Simulation summary

Nb6ReRh (Pm-3, #200) by DFT-PBEsol → clean-limit coherence length 68 nm, twice the first moment of the Eliashberg function α²F(ω) 270 meV², Fermi-surface variation of the superconducting energy gap Δ 29 %, London penetration depth λ_L in the clean limit 58 nm, logarithmically averaged phonon energy ħω_log 18.6 meV
Ba2SrI6 (P-62m) by r2SCAN+rVV10 → volume per atom 39.8 Å3/atom